DFT (r2SCAN) gives MgMn2Au4Al (P4/mmm) an intraband plasma frequency of 5.63 eV, a vF,rms of 8.13 ×10⁵ m/s, a λ × ρ0 of 13.5 ×10⁻¹⁶ Ω m², an ωp,min of 3.88 eV, a ħω_p (max) of 6.33 eV and a resistivity–mean free path product along the best axis of 10.9 ×10⁻¹⁶ Ω m².